Calculations on free carriers (electrons) in Ag2HfAs2O6 [#12] with r2SCAN with spin–orbit coupling yield a S (900 K, doping 1e+18 cm⁻³) of -568 uV/K, a S (900 K, doping 1e+19 cm⁻³) of -371 uV/K, a S (900 K, doping 1e+20 cm⁻³) of -186 uV/K and a S (900 K, doping 1e+21 cm⁻³) of -67 uV/K.

Calculations on valence-band holes in monoclinic BaMo2TeO9 with r2SCAN with spin–orbit coupling (remark: The holes are so heavy that they may hop rather than move in bands, which the calculation assumes) yield a S (900 K, doping 1e+18 cm⁻³) of 806 uV/K, a S (900 K, doping 1e+19 cm⁻³) of 608 uV/K, a S (900 K, doping 1e+20 cm⁻³) of 409 uV/K and a S (900 K, doping 1e+21 cm⁻³) of 210 uV/K.